Computed values

formula & space group & case & method & remark & result \\
\hline
KZnAlAs2 & P3m1 & (0001) surface plane & r2SCAN+rVV10 & may be polar & E_surf 0.61 J m-2 \\
Gd2Si2O7 & P21/c & - & r²SCAN & - & phonon MFP at 50% of cumulative κL at 300 K from the Boltzmann transport equation with r2SCAN 24.3 nm; 4ph scattering rate Γ_4ph normalised by the total rate for heat-carrying modes at 300 K (BTE with r2SCAN force constants) 6.0 % \\